We ran r2SCAN+SOC on the (112̄0) rhombohedral Sr₂PdZn surface (R3m) (film thickness 4.4 Å) and found that its DOS near E_F (about ±0.2 eV) is 0.386 states/eV per atom. When the (100) tetragonal ThFe₂Si₂ surface (I4/mmm) (film thickness 6.0 Å) is calculated with PBEsol, the DOS near E_F (about ±0.2 eV) is 1.113 states/eV per atom, the spin polarisation in the vicinity of the Fermi level is -23.34 % and the maximum site-projected spin moment is 0.938 μB. We ran WC on the (101̄1) surface of rhombohedral dizirconium carbide (Zr₂C) (R3̄m) (film thickness 11.3 Å) and found that its DOS near E_F (about ±0.2 eV) is 0.706 states/eV per atom. When the (010) surface of FePtCu (Imm2) (9.1 Å film) is calculated with PBEsol, the DOS near E_F (about ±0.2 eV) is 0.756 states/eV per atom, the spin polarisation in the vicinity of the Fermi level is -57.48 % and the maximum site-projected spin moment is 3.067 μB. We ran HSE06 on tetragonal Y₅PdAl₄ (P4/mmm) and found that its DOS near E_F (about ±0.2 eV) is 0.281 states/eV per atom. When a (110) thin film of Pd₄AuCu (thickness ≈ 12 Å, Cd substituted for the outermost Au) is calculated with r2SCAN, the DOS near E_F (about ±0.2 eV) is 1.094 states/eV per atom. We ran HSE06 on the (101) tetragonal AgCu₉ surface (P4/mmm) (film thickness 7.7 Å) (remark: doubtful: the k-mesh, or the interpolation on it, may be too coarse) and found that its DOS near E_F (about ±0.2 eV) is 0.235 states/eV per atom. When the (112̄0) hexagonal IrPd₅ surface (P6̄m2) (film thickness 4.1 Å) is calculated with vdW-DF3-opt2, the DOS near E_F (about ±0.2 eV) is 1.928 states/eV per atom.